Ti3Sr2BaO9 (No. 123), (100) biaxial strain, ε = +2% by PBEsol => strain energy 10.13 meV per atom, average in-plane stress (tensile positive) 6.738 GPa
HgCu2GeSe2Te2 (No. 38), under uniaxial strain of +2.4% in the [100] direction by r²SCAN => strain energy 2.609 meV per atom, σ (uniaxial, tension positive) 1.405 GPa
Sr4Ga6O12S (I-43m), +0.75% biaxial strain in the (001) plane by PET-OMat-S (machine-learned potential) => strain energy 0.285 meV per atom, average in-plane stress (tensile positive) 0.396 GPa
IrTi (No. 123), under uniaxial strain of -2.4% in the [001] direction by HSE12s+SOC (remark: doubtful) => strain energy 8.189 meV per atom
PdN2F14 (I4/m), +4.5% biaxial strain in the (001) plane, other dimensions held by LDA => strain energy 11.61 meV per atom, average in-plane stress (tensile positive) 3.492 GPa
Ni6Co2FeMn3 (No. 25), (001) biaxial strain, ε = +1% by MEAM (force field) => strain energy 2.153 meV per atom, average in-plane stress (tensile positive) 3.018 GPa
Al2Ca2Te5 (No. 164), (0001) biaxial strain, ε = +0.8% by rev-vdW-DF2 => strain energy 0.846 meV per atom, average in-plane stress (tensile positive) 0.526 GPa
NiB4 (No. 166), (0001) biaxial strain, ε = +0.8% by PET-OMat-S (machine-learned potential) => strain energy 1.189 meV per atom, average in-plane stress (tensile positive) 3.257 GPa
SnMg2Se4 (No. 227), (001) biaxial strain, ε = +0.8% by MS0 => strain energy 0.667 meV per atom, average in-plane stress (tensile positive) 0.573 GPa
IrSr2O4 (No. 123), (100) biaxial strain, ε = -2% by MACE-MPA-0 (machine-learned potential) => strain energy 7.457 meV per atom, average in-plane stress (tensile positive) -3.655 GPa
Ga4InP4Sb (No. 44), (001) biaxial strain, ε = +1% by GFN1-xTB (tight binding) => strain energy 1.401 meV per atom, average in-plane stress (tensile positive) 0.928 GPa
chalcopyrite ZnSnP2 (I-42d), +2% biaxial strain in the (110) plane by r²SCAN => strain energy 8.623 meV per atom, average in-plane stress (tensile positive) 3.021 GPa
Al3Ga2InN6 (No. 156), (0001) in-plane biaxial strain of -2.25%, no out-of-plane cell relaxation by SevenNet-0 (machine-learned potential) => strain energy 17.07 meV per atom, average in-plane stress (tensile positive) -10.75 GPa
Al6Si5 (No. 167), under uniaxial strain of +2% in the [0001] direction by PET-OMat-S (machine-learned potential) => strain energy 3.312 meV per atom, σ (uniaxial, tension positive) 2.713 GPa
VFe5S8 (Pm), -2.4% biaxial strain in the (001) plane by CHGNet 0.3.0 (machine-learned potential) => strain energy -1.666 meV per atom, average in-plane stress (tensile positive) -1.304 GPa
Mn3Ge (No. 221), under uniaxial strain of +3% in the [001] direction by r²SCAN (remark: doubtful) => strain energy 5.010 meV per atom, σ (uniaxial, tension positive) 4.183 GPa
SnHgLi2S2Te2 (No. 5), strained +5.4% in shear between [010] and [001] by PBEsol => strain energy 4.602 meV per atom, τ 1.015 GPa
GaIn2Zn2Ge (No. 1), (001) biaxial strain, ε = +1.6% by PET-MAD-S 1.6 (machine-learned potential) (remark: doubtful) => strain energy 2.351 meV per atom, average in-plane stress (tensile positive) 1.162 GPa
U2Cs2O7 (No. 12), (001) in-plane biaxial strain of +2.25%, no out-of-plane cell relaxation by PBEsol => strain energy 12.48 meV per atom, average in-plane stress (tensile positive) 4.274 GPa
PtNa2C6N6 (No. 162), (0001) biaxial strain, ε = +1.5% by PET-OMAD-S (machine-learned potential) => strain energy 0.475 meV per atom, average in-plane stress (tensile positive) 0.311 GPa
In2Ga3P4As (Cm), +1% uniaxial strain along [100] by MACE-MPA-0 (machine-learned potential) => strain energy 0.772 meV per atom, σ (uniaxial, tension positive) 1.044 GPa
B5P2Bi2Sb (No. 160), (11-20) biaxial strain, ε = -2.4% by r²SCAN => strain energy 16.89 meV per atom, average in-plane stress (tensile positive) -7.057 GPa
BaSrTi2O6 (P4/mmm), +1.6% biaxial strain in the (001) plane, other dimensions held by PET-OMat-S (machine-learned potential) => strain energy 7.526 meV per atom, average in-plane stress (tensile positive) 5.687 GPa
Pb3MgS2SeTe (No. 107), under uniaxial strain of -0.8% in the [110] direction by CHGNet 0.3.0 (machine-learned potential) => strain energy 0.089 meV per atom, σ (uniaxial, tension positive) -0.123 GPa